Simulation summary

Within r²SCAN ΔSCF, a Ga atom (neighbours O at 1.85, 1.90 and 1.98 Å; H at 1.57 Å; nearest metal Ga at 3.10 Å; 1.57 Å from the defect) at interstitial H (charge -1; as H on metal; nearest metals Ga at 1.6 Å, In at 2.5 Å, In at 2.8 Å, In at 3.0 Å and Ga at 3.2 Å) in a-In-Ga-O (cation ratio In:Ga = 2:1) (remark: not checked against measurements; a learned potential made the glass; usually not the lowest form at this charge; without the cell's charged background, about 0.2 eV higher per unit of positive charge) is found to have a Ga 2p BE shift vs. mean Ga BE of the defect-free film of -0.32 eV.

the reaction Ir(cyclo[CH2CH2CHCHCH2CHCHCH])(Cp)* → Ir(Cp)* + cyclo[CH2CH2CHCHCH2CHCHCH]* on Ir(100) was studied in rev-vdW-DF2 (remark: this method puts whole depositions too far uphill; an adsorbate's ring lies on the surface, and has nearly left its metal), where its reaction energy with each species adsorbed separately equals -0.70 eV.

Within RPBE//r²SCAN+rVV10, the reaction H2O(g) → O(surface) + H2(g) on Si–Co–Si-terminated CoSi2(111) dosed from the pristine state to 8.2 adsorbed O per nm² (simulation cell with a 1.10 nm² cross-section parallel to the surface) (remark: not checked against measurements; a rebuilt layer, which a real surface needn't reach) is found to have an average reaction energy from zero to this coverage of -0.86 eV.

Within RPBE on rescaled rev-vdW-DF2 geometries, outward B diffusion at NiAl(100) (Al-terminated) (1.5 B nm⁻², initial state: lowest-energy site 2.15–4.3 Å deep, final state: lowest-energy site ≤ 2.15 Å deep) (remark: not checked against measurements; run without spin, though it may be magnetic; a lower route may have been missed) is found to have an overall activation energy (no ZPE) of 0.23 eV.

Within optB88-vdW//rev-vdW-DF2, SiClOCH3* dissociation to CH3O* and SiCl* on the Si termination of ZrSi2(021) (c < a < b setting) (remark: the same calculation in rev-vdW-DF2 missed its lab check; the barrier may be too low, as DFT didn't follow the whole path) is found to have a barrier height from the adsorbed reactant to the transition state of 0.57 eV.

Within r²SCAN on HSE06 geometries, an oxygen self-interstitial paired with lanthanum incorporated on the aluminum sublattice in alpha-Al2O3 (charge +2, spin 1, about C1 symmetry, nucleus: O with 3 Al at 1.85 to 1.94 Å, 1 O at 2.10 Å and 1 La at 2.25 Å, 2.1 Å from the atom with the most spin) (remark: in a test radical the isotropic part was over 25% off the all-electron value) is found to have a ¹⁷O Fermi contact term of -42.1 MHz and a ¹⁷O anisotropic HFCC A_aniso (A∥ = A_iso + 2A_aniso) of -27.8 MHz.

Se at the Σ5 (210)[001] symmetric tilt grain boundary in fcc Cu (most stable interstitial site that displaces no host atom, one solute atom per 0.86 nm²) was studied in r²SCAN (remark: this method missed its lab check), where its segregation energy ΔE_seg from a bulk Cu substitutional site (negative if bound) equals -0.17 eV.

Within HSE06 ΔSCF on r²SCAN+rVV10 geometries, a C atom (in C12H21O2Ti; bonded to 3 C and Ti; one of 5 alike) of the adsorbed product of the step O-H* + Ti(C5Me5)(OMe)3 → O-Ti(C5Me5)(OMe)2* + MeOH on surface-hydroxylated anatase TiO2(001) (4.7 OH_t/nm²) (surface coverage 0.78 nm⁻²) (remark: not checked against measurements; the real surface's full reconstruction is left out; the product may have lower forms) is found to have a core-level C 1s binding-energy shift (relative to C bonded to 3 C and Ti in gaseous Ti(C5Me5)(OMe)3) of 0.24 eV.